{"formula": "Fe5Co4Ni", "sg": "P4/mmm", "xc": "EAM (force field)", "bulk modulus [GPa]": 174}
{"formula": "BAl3As3Sb", "sg": "Ima2", "xc": "SevenNet-0 (machine-learned potential)", "bulk modulus [GPa]": 70}
{"formula": "SnCdSe2", "sg": "P4/mmm, No. 123", "xc": "DFT-PBE", "electronic DOS in a window of about ±0.2 eV centered on the Fermi energy [states/eV per atom]": 0.198}
{"formula": "InGaAl2Se6", "sg": "R3, No. 146", "case": "-1% [11-20] uniaxial strain", "xc": "HSE06@PBE", "remark": "doubtful: the step to a band edge, which was taken from another method's bands, may not hold here", "calculated energy gap [eV]": 0.98}